Simulation summary

MACE-MPA-0 (machine-learned potential) run on ordered Cd₀.₈Zn₀.₂Te (100) surface (No. 44), 6.9 Å film finished: specific surface energy = 0.2 J/m^2
PET-OMat-S (machine-learned potential) run on Nb₂RuPt (110) surface (No. 123), 8.1 Å film finished: specific surface energy = 2.2 J/m^2